First-principles data

monoclinic Co3NiO16P4 (space group Pm)
functional: r²SCAN+U
V_zz(Ni): -2.35 ×10²¹ V/m²
EFG asymmetry parameter η at the Ni site: 0.13
Ni NQCC (absolute value): 9.20 MHz
highest Ni NQR frequency: 4.61 MHz

La7Zr (space group Fm-3m)
functional: r²SCAN
theoretical energy gap: 0.00 eV

Cs2KMg2F7 (space group I4/mmm)
functional: r²SCAN
theoretical energy gap: 7.42 eV

rhombohedral As2C3Ti5 (space group R-3m)
functional: r²SCAN
Ti 3d electron count per atom (filled states): 2.8
E_F-referenced center of mass of the occupied Ti 3d partial DOS: -2.82 eV
C 2p electron count per atom (filled states): 3.4
E_F-referenced center of mass of the occupied C 2p partial DOS: -3.39 eV
As 4s electron count per atom (filled states): 1.6
E_F-referenced center of mass of the occupied As 4s partial DOS: -11.39 eV

tetragonal Au3CaGe (space group P4/nmm)
functional: r²SCAN
V_zz(Ca): 0.95 ×10²¹ V/m²
EFG asymmetry parameter η at the Ca site: 0.00
Ca NQCC (absolute value): 0.933 MHz
highest Ca NQR frequency: 0.200 MHz
V_zz(Ge): 1.68 ×10²¹ V/m²
EFG asymmetry parameter η at the Ge site: 0.00

monoclinic Cl4INi (space group C2/c)
functional: r²SCAN+U+rVV10
absolute local spin moment on Ni including SOC: 1.59 μB
absolute local spin moment on I including SOC: 0.21 μB
total spin magnetic moment with spin-orbit coupling: 1.15 μB per formula unit

SrAgSn (space group Pnma)
functional: r²SCAN
ΔH_f: -0.55 eV/atom

hexagonal BaSiZn (space group P63/mmc)
functional: r²SCAN
⟨q_Bader⟩(Ba): 1.26 e
⟨q_Bader⟩(Zn): -0.16 e
⟨q_Bader⟩(Si): -1.10 e

orthorhombic IrSiZr2 (space group Amm2)
functional: r²SCAN
ħω_p (intraband, unscreened): 3.86 eV
lowest bare plasma energy over all polarisations: 3.34 eV
lowest-energy plasmon: 16.62 eV
Q_LSP (−ε′/ε″) at 633 nm: 0.12
solar absorptance α_s (opaque): 41 %
visible transmittance T_vis at a film thickness of 10 nm: 19 %

monoclinic As2PS3Sc6 (space group C2/m)
functional: r²SCAN
average Bader volume of Sc: 10.8 Å^3
average Bader volume of As: 28.5 Å^3
average Bader volume of P: 27.1 Å^3
average Bader volume of S: 25.8 Å^3

orthorhombic AcCuN4Pu2 (space group Cmcm)
functional: r²SCAN
magnetic moment: 1.00 Bohr magnetons per atom

triclinic C6H9N5O4 (space group P-1)
functional: r²SCAN+rVV10
electron effective mass m_e* at 2° from a: 2.1 m_e
effective mass of electrons (4° from the normal to the a–c plane): 16 m_e
electron m* at 8° relative to the a–b plane normal: 47 m_e